First-principles data

the gas-phase dissociation TaCl3(OiPr) → TaCl3 + OiPr by r2SCAN-D4//ωB97X-D3(BJ) (remark: not checked against measurements; a ground state's spin is unsure) -> BDE(0 K) 4.57 eV
the gas-phase dissociation RuHF3 → RuF3 + H by CCSD(T)//ωB97X-D3(BJ) (remark: not checked against measurements; a ground state's spin is unsure) -> BDE(0 K) 2.32 eV